PBEsol run on As3 Sb1 (Pm) (remark: without LO-TO splitting) finished: highest optical phonon frequency at Γ = 215 cm-1
PBEsol run on Br1 Hg4 P1 Te2 (Pmm2) finished: ΔEf = -0.18 eV atom⁻¹
PBE+D3(BJ) run on Cd7 Se8 Zn1 (P3m1) finished: effective mass of electrons = 0.07 m_e
r2SCAN run on Lu1 O4 Ta1 (P-4m2) finished: direction-averaged hole mass mh (harmonic mean) = 1.572 m_e
PET-MAD-S 1.6 (machine-learned potential) run on SnSiO4 (Pc), +3% uniaxial strain along [010] finished: total energy per atom referenced to zero strain = 1.148 meV per atom, axial stress under uniaxial loading (tensile positive) = 0.791 GPa
rSCAN run on C2 N3 Nb5 (R-3m), +1.2% (0001) biaxial strain finished: electronic density of states near the Fermi level (within about 0.2 eV) = 0.425 states/eV per atom
PBE run on TaNb5N6 (C2/m), on the lattice of TaMo5N6 finished: electronic density of states near the Fermi level (within about 0.4 eV) = 0.297 states/eV per atom
SCAN run on Ba1 Hf1 O6 Sr1 Zr1 (P2/m) finished: calculated bandgap energy = 3.89 eV
HSE06 run on h-ScN finished: calculated bandgap energy = 1.45 eV [experiment: ScN (Fm-3m): band gap = 0.9 eV]
rSCAN run on Au1 In2 Sn2 (I4/mmm) finished: electronic density of states near the Fermi level (within about 0.2 eV) = 0.400 states/eV per atom
HSE06@PBE run on Zn4S3Se (P3m1), +3.6% shear strain between [0001] and [1-100] finished: calculated bandgap energy = 2.46 eV
PBEsol run on rutile CuF2 (P42/mnm), +2.4% (001) biaxial strain finished: a = 4.772 Å, lattice constant c = 3.016 Å, crystal density = 4.910 g cm⁻³, mean nearest-neighbour (NN) spacing = 1.985 Å, min. F–1NN distance = 1.985 Å, distance from F to its farthest first-shell neighbor = 2.084 Å [experiment: unstrained CuF2 (P21/c): density = 4.85 g/cm³]
LDA run on Pt2GeSi (Pmc21), -0.75% uniaxial strain along [010] finished: distance from Si to its farthest first-shell neighbor = 2.946 Å, avg. transverse strain εT = 0.258 %
SevenNet-0 (machine-learned potential) run on Ba2 Cu3 O7 Y1 (Pmmm), -3% (010) biaxial strain finished: total energy per atom referenced to zero strain = 13.22 meV per atom, mean in-plane stress σ∥ (positive = tensile) = -5.419 GPa
optB88-vdW run on Hf2 O8 Ti1 Zr1 (Pmm2) (remark: doubtful: the differences between the cells may be largely numerical noise or rounding) finished: direction-averaged hole mass mh (harmonic mean) = 1.202 m_e
PET-OMat-S (machine-learned potential) run on Hf3 Mo1 N6 Ti2 (Pm) finished: ΔEf = -1.54 eV atom⁻¹
r2SCAN run on In3 Na5 O4 (Pmm2), uniaxially strained by +0.5% along [010] finished: distance from In to its farthest first-shell neighbor = 2.268 Å
optB88-vdW run on Cd6 S1 Se5 (Cm) finished: atomic volume = 29.3 A^3/atom
PBE+D3(BJ) run on Ga2 Se1 Te1, 2D slab finished: average in-plane Young's modulus Y2D = 62.06 N/m
PBE run on HgZnO2 (P3m1) finished: bulk modulus B0 = 95 GPa
PBEsol run on L10 PdMn (remark: not the ground state) finished: magnetic moment per atom = 2.19 μ_B/atom
MACE-MPA-0 (machine-learned potential) run on Fe3 O6 Te1 (R3) finished: wavenumber of the lowest-lying optical phonon at the Brillouin zone centre (negative if imaginary) = 119.6 cm-1
PBEsol run on Al2 In1 N4 Sc1 (I-42m) finished: calculated bandgap energy = 2.57 eV
HSE06 run on half-Heusler TiPtGe (F-43m), +0.8% biaxial strain in the (001) plane finished: calculated Eg (direct) = 2.585 eV